DFT results

| Formula | Symmetry | Case | Method | Result | expt. |
|---|---|---|---|---|---|
| WSbO5 | Pnma | - | GGA-PBEsol | density 5.476 g/cm³; mean distance to the nearest neighbour 1.910 Å; lattice constant a 11.05 Å; lattice constant b 5.612 Å; lattice constant c 7.538 Å; mean distance from the Sb site to its 4 nearest neighbours 1.957 Å | - |
| TaW2Mo2C5 | P-6m2 | P-6m2 order with 13% unlike pairs | GGA-PBEsol | density 12.72 g/cm³; mean distance to the nearest neighbour 2.186 Å; lattice constant a 2.919 Å; lattice constant c 28.32 Å | - |
| BiSbSe2Br2 | P21/m | - | PBE+D3(BJ) | density 6.243 g/cm³; mean distance to the nearest neighbour 2.812 Å; lattice constant a 8.214 Å; lattice constant b 4.051 Å; lattice constant c 10.37 Å; β of the conventional cell 90.30 ° | - |
| Mg2TaSb3O12 | Cmm2 | - | r²SCAN | density 6.429 g/cm³; mean distance to the nearest neighbour 1.987 Å; lattice constant a 6.626 Å; lattice constant b 6.632 Å; lattice constant c 9.249 Å; mean distance from the Ta site to its 6 nearest neighbours 1.986 Å | - |
| Rb2CrF6 | Fm-3m | +1% biaxial strain in the (001) plane | GGA-PBEsol | density 3.652 g/cm³; mean distance to the nearest neighbour 2.092 Å; shortest distance from Rb to its first shell of neighbours 3.008 Å; longest distance from Rb to its first shell of neighbours 3.036 Å; strain normal to the (001) plane -1.107 % | - |
| cubic perovskite CsCaCl3 | Pm-3m | +1.5% biaxial strain in the (110) plane | GGA-PBE | density 2.790 g/cm³; mean distance to the nearest neighbour 2.962 Å; shortest distance from Ca to its first shell of neighbours 2.738 Å; longest distance from Ca to its first shell of neighbours 2.773 Å; strain normal to the (110) plane -1.114 % | unstrained CsCaCl3 (Pm-3m): density 2.9 g/cm³ |
| Ba2SnPbO6 | P4/mmm | - | GGA-PBEsol | density 7.739 g/cm³; mean distance to the nearest neighbour 2.255 Å; lattice constant a 5.957 Å; lattice constant c 4.212 Å; mean distance from the Sn site to its 6 nearest neighbours 2.071 Å | - |
| PbLaFe2O6 | R32 | - | GGA-PBEsol | density 8.242 g/cm³; mean distance to the nearest neighbour 2.043 Å; lattice constant a 5.415 Å; lattice constant c 13.18 Å; mean distance from the Pb site to its 12 nearest neighbours 2.705 Å | - |